ZrSSe (P3m1)
functional: DFT-LDA
remark: doubtful: the gap is so narrow that the bands may be inverted
hole effective mass m$_h$* harmonically averaged over directions: 0.349 m₀

KNaZn$_2$F$_6$ (Fm$\bar{3}$m), -3% uniaxial strain along [001]
functional: SevenNet-l3i5 (machine-learned potential)
strain energy: 4.430 meV per atom
axial stress under uniaxial loading (tensile positive): -3.573 GPa